We ran r2SCAN+SOC on the (110) face of tetragonal TiTaMoAl [#99] (11.5 Å thick film) and found that its density of states within about 0.2 eV of the Fermi level is 0.702 states/eV per atom.
We ran HSE on the (111) face of cubic WAl [#227] (10.8 Å thick film) and found that its density of states within about 0.2 eV of the Fermi level is 0.295 states/eV per atom.
We ran r2SCAN+SOC on the (110) face of tetragonal CuSnSb$_{2}$ [#122] (4.3 Å thick film) and found that its calculated band gap is 0.00 eV.
We ran GGA-PBEsol on Hf substituting for Ti in Ti3Ni [Pm-3n] (1 in 24) and found that its substitution energy is 0.31 eV.
When a neutral vacancy on the Ti sublattice (V$_\text{Ti}$) (next to 2 Sn and 10 Ti) in tetragonal Ti$_{8}$Sn [#139] (Ti-rich case, periodic cell with 27 atoms) is calculated with GGA-PBEsol, the defect formation energy is 1.90 eV.
When BaAg5Zn2 [Immm] is calculated with GGA-PBEsol, the density of states within about 0.2 eV of the Fermi level is 0.429 states/eV per atom.
When a (110) slab of Ca$_{5}$PdAu$_{4}$ (thickness ≈ 8 Å, Li substituted for the outermost Au) is calculated with HSE, the calculated band gap is 0.00 eV.
We ran MVS on a substitutional Hf impurity at the Mo site (Hf$_\text{Mo}$) in A15 Mo$_{3}$Ir (4.17% Hf-doped) (remark: doubtful) and found that its density of states within about 0.4 eV of the Fermi level is 1.060 states/eV per atom.
We ran r2SCAN+SOC on a two-dimensional crystal of monoclinic HfTaS2Se2 [Cm, No. 8] (1L nanosheet) and found that its density of states within about 0.2 eV of the Fermi level is 0.387 states/eV per atom.
When rhombohedral NaHgF$_{3}$ [#161] is calculated with GGA-PBEsol, the calculated widest gap near the Fermi level is 1.475 eV and the calculated gap between filled and empty levels is 1.475 eV.
We ran DFT-LDA on the (101) face of tetragonal Nb$_{2}$Si [#140] (3.9 Å thick film) (remark: doubtful: it includes the strain energy of another functional's geometry) and found that its surface energy is 2.53 J/m².
When a neutral interstitial Li atom (Li$_\text{i}$) in trigonal ZrPt$_{3}$S$_{2}$Se$_{6}$ [#156] (36-atom supercell, elemental reference states) is calculated with r2SCAN+D3(BJ), the defect formation energy is -1.69 eV.
When a substitutional Au impurity at the Cu site (Au$_\text{Cu}$) in orthorhombic Ca$_{3}$Pt$_{3}$Cu [#63] (site fraction 1/6) is calculated with r²SCAN, the substitution energy is -0.45 eV.
When orthorhombic Ba$_{2}$Sr$_{2}$Se$_{3}$Te [#47] is calculated with MACE-MPA-0 (machine-learned potential), the volume is 36.3 Å³ per atom.
We ran PET-MAD-S 1.6+D3(BJ) (machine-learned potential) on a 2D slab of monoclinic Sb$_{2}$SeTe$_{2}$ [#11] (3 ML) and found that its cleavage energy is 0.32 J/m².
We ran r²SCAN on a neutral vacancy on the K sublattice (V$_\text{K}$) in rhombohedral KIrS$_{2}$ [#166] (supercell size: 28 atoms) (remark: doubtful: a missing or small moment may come from starting with too little spin, or none) and found that its calculated gap between filled and empty levels is 0.000 eV.